First-principles data

With ωB97M-V//ωB97X-D3(BJ), we obtain for the gas-phase dissociation CCl2I⁻ → CClI + Cl⁻ (remark: not checked against measurements) a D(0 K) of 1.60 eV.